First-principles data

| Formula | Space group | Theory | Atomic volume [Å³ per atom] |
|---|---|---|---|
| Pb4MnSe5 | R-3m | r²SCAN+rVV10 | 27 |